Q: What does DD-RSH-CAM give for AlSe (space group P63mc)?
A: The theoretical largest energy gap near the Fermi level is 2.261 eV and the theoretical energy separation between the highest filled and lowest empty states is 2.261 eV.

Q: What does DFT (PBEsol) give for Cl replacing O in Ba₂BiKO (space group P2/m) (1 in 6)?
A: The theoretical largest energy gap near the Fermi level is 0.214 eV and the theoretical energy separation between the highest filled and lowest empty states is 0.000 eV.

Task: estimate the HSE06 hybrid DFT result for CuLaRhZn (space group R3m).
Answer: theoretical energy band gap 0.00 eV

Q: What does PBEsol+D3 give for Sn replacing Ga (site 1 of 2) in AlAs₆Ga₃In₂ (space group P2) (1 in 6) (remark: doubtful: it includes the strain energy of another functional's geometry)?
A: The energy of substitution is 1.03 eV.